tungsten titanium oxide (WTi3O8) (Pmm2, orthorhombic), neutral O vacancy (site 1 of 6), 24-atom simulation cell
functional: DFT (PBEsol)
average DOS within approximately ±0.4 eV of the Fermi level: 0.062 states/eV per atom
net spin magnetization integrated over the cell: 0.000 μB
largest on-site spin moment: 0.000 μB

Pt3PdNi2Si6 (Pmm2)
functional: HISS
average DOS within approximately ±0.4 eV of the Fermi level: 0.186 states/eV per atom

Pt3S2Se8Ta2 (P-1, triclinic)
functional: r2SCAN+rVV10
average DOS within approximately ±0.4 eV of the Fermi level: 0.285 states/eV per atom

cobalt nickel silicide (CoNiSi) (Pnma, orthorhombic)
functional: HSE12
average DOS within approximately ±0.4 eV of the Fermi level: 0.428 states/eV per atom

TaNbCN (P3m1), neutral Nb vacancy (site 3 of 3), 48-atom cell
functional: r2SCAN+SOC
average DOS within approximately ±0.4 eV of the Fermi level: 0.336 states/eV per atom

PuPd2Si2 (Fmmm), neutral N interstitial, 30-atom cell
functional: DFT (PBEsol)
average DOS within approximately ±0.4 eV of the Fermi level: 1.572 states/eV per atom
degree of spin polarisation around EF: 0.46 %
net spin magnetization integrated over the cell: 0.350 μB
largest on-site spin moment: 4.866 μB

intermetallic Ag4Cu (I4/mmm, tetragonal)
functional: BEEF-vdW
average DOS within approximately ±0.4 eV of the Fermi level: 0.275 states/eV per atom

scandium iridium germanide (Sc4Ir7Ge6) (Im-3m, cubic), W-on-Sc substitution, site fraction 1/8
functional: rev-vdW-DF2
average DOS within approximately ±0.4 eV of the Fermi level: 0.447 states/eV per atom